When TiC on 1.8 nm HfO2 and 0.7 nm SiO2, oxygen plane with 3 vacant, contact plane with 4 vacant, second plane with 3 N and 1 O is calculated with PBEsol interface line-up with HSE06 oxide band edges, the effective work function is 4.01 eV.